Cr$_2$P$_3$O$_{10}$ (P2$_1$/m, No. 11) by r2SCAN+U -> ΔH$_f$ -2.4 eV/atom